Q: What does DFT-LDA give for HgBrI in P-4m2, No. 115?
A: The electron effective mass is 0.17 m_0.

Task: estimate the PBE+D3(BJ) result for a free-standing 2D crystal of Sb2OTe2 (-0.75% in-plane biaxial strain).
Answer: electron effective mass 0.80 m_0

Q: What does DFT (PBE) give for SnGe3Se4 in Pm?
A: The electron effective mass is 0.22 m_0.

Q: What does DFT (r2SCAN) give for Zr2N2O in I4/mmm (remark: doubtful)?
A: The electron effective mass is 0.37 m_0.

Task: estimate the DFT (PBEsol) result for ScAlO3 in C2/m (-1.5% biaxial strain in the (001) plane) (remark: doubtful).
Answer: electron effective mass 1.33 m_0

Q: What does optB88-vdW give for HfZr3O8 in Pmmm?
A: The electron effective mass is 0.84 m_0.

Task: estimate the r²SCAN+D4 result for ordered In0.5Ga0.5S in R3m, No. 160 (+1% (0001) biaxial strain).
Answer: electron effective mass 0.18 m_0

Q: What does DFT (PBEsol) give for InAlS3 in C2/m, No. 12?
A: The electron effective mass is 0.15 m_0.